First-principles data

Q: What does r²SCAN give for Ca₃AlN₃ in P4/mmm, tetragonal?
A: The calculated band gap is 0.0 eV.

Task: estimate the HSE result for Ba₃IrO₆ in P2₁/c, monoclinic.
Answer: calculated band gap 2.0 eV

Task: estimate the r2SCAN+rVV10 result for Y₂TaPdS₆ in P2₁/m, monoclinic.
Answer: calculated band gap 0.0 eV

Task: estimate the r²SCAN result for NaLaV₂O₆ in Fm-3m, cubic.
Answer: calculated band gap 0.0 eV